Calculated properties

Calculations on Li4AgAu3S4 (C2/m, No. 12) with WC yield a calculated smallest direct gap of 1.236 eV. With AM05, we obtain for AlB3As4 (R3m, No. 160) a calculated band gap of 0.00 eV. Calculations on Ga2AlIn5N8 (P1, No. 1) with optB86b-vdW yield a calculated band gap of 0.56 eV. Calculations on AgCuIn2Se2S2 (P1, No. 1) with DFT (r2SCAN) yield a density of 5.287 g/cm³, a mean distance to the nearest neighbour of 2.413 Å, a lattice constant a of 5.805 Å, a lattice constant b of 5.809 Å, a lattice constant c of 7.080 Å and a mean distance from Se to its 4 nearest neighbours of 2.583 Å. Calculations on CaHgO2 (R-3m) (+1.5% uniaxial strain along [11-20]) with PET-OMAD-S (machine-learned potential) yield an energy relative to the unstrained cell of 0.906 meV/atom and a uniaxial stress, positive in tension of 1.140 GPa. With PET-MAD-S 1.6 (machine-learned potential), we obtain for LuCuGe (P63mc) a formation energy of -0.70 eV/atom. Experimentally, CdSe (F-43m) has a band gap of 1.7 eV (sphalerite, 300 K, direct). Calculations on zinc-blende CdSe (F-43m) with B3PW91 yield a calculated band gap of 1.77 eV. With PET-OMat-S (machine-learned potential), we obtain for Li4CuNCl2 (Immm, No. 71) (remark: without LO-TO splitting) a highest zone-center phonon of 782 cm-1. With LAK, we obtain for WAl2Cu (P4/mmm) (on the lattice of WPt2Cu) (remark: doubtful) a mean Fermi velocity of 5.480 10⁵ m/s. With rev-vdW-DF2, we obtain for ScCu2AlO4 (P-3m1) a volume of 11.5 Å³/atom. Calculations on AgYS2 (I41/amd) with DFT (PBEsol) yield a lowest optical phonon at the zone centre (negative if imaginary) of -46.89 cm⁻¹, a mean electronic relative permittivity of 8.520, a long-wavelength refractive index (mean over directions) of 2.919 and a birefringence (extraordinary less ordinary index) of -0.230. Calculations on Mg3CdO4 (P4/mmm, No. 123) with DFT (PBEsol) (remark: without LO-TO splitting) yield a highest zone-center phonon of 600 cm-1. With hybrid DFT (HSE06), we obtain for Cs3Bi3SeS5 (Cm) (remark: doubtful: it includes the strain energy of another functional's geometry) an energy of mixing from CsBiSe2 and CsBiS2 in the R3m structure of 1.768 meV/atom. With DFT (PBEsol), we obtain for Sc2GaAlN4 (P4/mmm, No. 123) a bulk modulus of 217 GPa. With M08-HX, we obtain for otavite (cadmium carbonate) (R-3c, No. 167) a calculated band gap of 8.09 eV. With DFT (r2SCAN), we obtain for BaPdZnIn (R3m) a formation energy of -0.53 eV/atom. Calculations on Zr2AsP (R3m) with DFT (PBEsol) yield a density of states within about 0.2 eV of the Fermi level of 0.187 states/eV per atom, a mean Fermi velocity of 3.466 10⁵ m/s, a shear modulus (Hill average) of 81.56 GPa, a Young's modulus (Hill average) of 204.4 GPa, an elastic constant C11 of 217.5 GPa and an elastic constant C12 of 80.14 GPa. With DFT (r2SCAN), we obtain for TiMo2Zr6N3 (C2/m, No. 12) a density of 6.833 g/cm³, a mean distance to the nearest neighbour of 2.124 Å, a lattice constant a of 5.242 Å, a lattice constant b of 10.07 Å, a lattice constant c of 7.725 Å and a β of the conventional cell of 98.71 °. With DFT (PBEsol), we obtain for Mg2Zn4S3Te3 (P3m1, No. 156) a volume of 24.7 Å³/atom. Calculations on Sr2AgHg (Amm2, No. 38) with WC yield a density of states within about 0.2 eV of the Fermi level of 0.677 states/eV per atom and a mean Fermi velocity of 4.232 10⁵ m/s. With PET-OMat-S (machine-learned potential), we obtain for wolframite-type gallium tantalate (P2/c, No. 13) (remark: without LO-TO splitting) a highest zone-center phonon of 803 cm-1. Calculations on Li2Ta2SeS3 (P3m1, No. 156) (under uniaxial strain of -1.5% in the [1-100] direction) with HISS yield a calculated smallest direct gap of 1.901 eV. With DFT (PBEsol), we obtain for MgZn6S7 (R3m, No. 160) a calculated smallest direct gap of 2.121 eV. Calculations on Sc3Ni2Zn (P4/mmm, No. 123) with hybrid DFT (HSE06) yield a formation energy of -0.47 eV/atom.